Simulation summary

crystal	system	theory	remark	log10 of the site-normalized net reaction rate in s⁻¹ at 150 °C, with competing channels neglected	log10 of the site-normalized net reaction rate in s⁻¹ at 250 °C, with competing channels neglected	log10 of the site-normalized net reaction rate in s⁻¹ at 350 °C, with competing channels neglected	log10 of the site-normalized net reaction rate in s⁻¹ at 450 °C, with competing channels neglected
α-cristobalite SiO2(101) with 4.9 Si-H per nm²	reaction aniline → NHPh* + H* (by N-H scission, opening one of the surface's Si-O bonds), 1.63 nm² cell, gas at 10 Pa	transition-state theory on ωB97M-V//r²SCAN+rVV10	r2SCAN+rVV10 missed its lab check on sticking probabilities; the product can fall back, so it assumes a further step that takes 1 s; with estimated vibrations	-24.4	-22.4	-21.0	-19.9
beta-Si3N4 (0001) with 6.0 OH and 6.0 NH groups per nm²	reaction N-H* + Ru(dmpd)2 → N-Ru(dmpd)* + Hdmpd (Ru(dmpd)2 = bis(2,4-dimethylpentadienyl)ruthenium), 1.50 nm² surface unit cell, gas-phase pressure of 10 Pa	transition-state theory on r²SCAN+rVV10	this method missed its lab check on sticking probabilities; a higher saddle may lie on the way; the slab has a lower form; with estimated vibrations	-19.0	-15.6	-13.2	-11.5